When NaNbO3 (Pbcm) is measured, the formation enthalpy is -1315.9 kJ/mol (298 K).
Q: What does r2SCAN give for orthorhombic sodium niobium oxide (NaNbO3) [Pna21]?
A: The energy of formation is -2.7 eV/atom.

Task: estimate the r2SCAN result for RbLi(NO3)2 [Cm].
Answer: energy of formation -1.0 eV/atom